First-principles data

zinc oxide
functional: HISS
calculated band gap by HISS: 3.44 eV
calculated excess of the least direct gap over the band gap by HISS: 0.00 eV
lab value: band gap = 3.37 eV (wurtzite, bulk)